Simulation summary

compound  symmetry  method  remark  net spin moment [Bohr magnetons per atom]
monoclinic Fe₈Co₂Ge  C2/m  r²SCAN  -  2.2
monoclinic BaYF₅  C2/c  r²SCAN  -  0.0
tetragonal Pr₃Mg  I4/mmm  r²SCAN  4f moments left out  0.0
orthorhombic Sr₂TiO₄ (strontium orthotitanate)  Pbam  r²SCAN  -  0.0
monoclinic AgVI₃  C2/m  r2SCAN+U+rVV10  the magnetic order is undecided  0.0
rhombohedral ordered Ga₀.₅Al₀.₅Sb₀.₅As₀.₅  R3m  HSE06+D3  -  0.0
tetragonal Cu₂ZnGeTe₄  I-42m  r²SCAN  -  0.0
cubic Zr₃TaO  Pm-3m  r²SCAN  -  0.0
monoclinic RbCr₃O₈  C2/m  HSE  -  0.0
hashemite (barium chromate)  -  r²SCAN  -  0.0
Hf3ZrO8  P-4m2  r²SCAN  -  0.0
ZnZr6N4  Cmcm  r²SCAN  -  0.0